DFT results

Within G0W0 from r2SCAN, orthorhombic CuZn2Ga [Pmm2] is found to have a lifetime of electrons at 2 eV by G0W0 of 19.5 fs, an inelastic mean free path of electrons at 2 eV by G0W0 of 28.5 nm, an inelastic mean free path of electrons at 5 eV by G0W0 of 5.1 nm, a lifetime of holes at 2 eV by G0W0 of 16.3 fs and an inelastic mean free path of holes at 2 eV by G0W0 of 14.6 nm. Within HSE06, on the structure from r2SCAN+U, of the electrons alone, at long wavelengths, BaSr3Mn4O12 [P-6m2] is found to have a birefringence of 0.304 and a refractive index of 2.314. Within r²SCAN, tetragonal FeAl2N3 [I-4m2] is found to have a formation energy of -1.09 eV per atom. tetragonal MgHfN2 [I41/amd] was studied in r²SCAN, where its shear modulus equals 158 GPa and its Young's modulus equals 377 GPa. cubic Pb2Si3O6(TeO3)2 [P213] was studied in r²SCAN, where its formation energy equals -2.02 eV per atom. Within r²SCAN, Al3SiP2ON7 [Pm] (temperature: 300, grain: 20) is found to have a lattice thermal conductivity in its best direction at 300 K by the Boltzmann equation in r2SCAN of 134.01 W/(m K), a mean lattice thermal conductivity with one isotope of each element at 300 K by the Boltzmann equation in r2SCAN of 79.46 W/(m K), a share of the heat-carrying phonons' scattering that is by four-phonon collisions at 300 K by the Boltzmann equation in r2SCAN of 2.9 %, a free path beyond which half of the heat is carried at 300 K by the Boltzmann equation in r2SCAN of 134.8 nm, a lattice thermal conductivity along a at 300 K by the Boltzmann equation in r2SCAN of 49.81 W/(m K) and a lattice thermal conductivity along b at 300 K by the Boltzmann equation in r2SCAN of 134.01 W/(m K). Within r²SCAN, CaMgCoH6 [P4/nmm] is found to have a formation energy of -0.40 eV per atom. orthorhombic Y2Cu2Ge3 [Cmcm] was studied in r²SCAN, where its volume equals 18.2 Å³ per atom.